Calculated properties

Within phonons alone in r2SCAN, at 300 K, Hf5Mo9N5 (#123) is found to have an electron mean free path λ at 300 K (r2SCAN) of 7.7 nm.